Simulation summary

WIn (space group #221) | PET-MAD-S 1.6 (machine-learned potential) | ΔE<sub>mix</sub> vs. Im-3m W and Im-3m In 944.9 meV/atom